Computed values

At the GGA-PBE level, Sc$_4$AlN$_5$ (R-3m) shows a volume per atom of 11 Å³ per atom.